K3C4S (P3m1) was studied in r2SCAN+rVV10, where its shear modulus equals 26 GPa and its Young's modulus equals 64 GPa.

Within r2SCAN+D4, ZrMgTe2I2 (P-3m1) is found to have a formation energy of -1.14 eV per atom.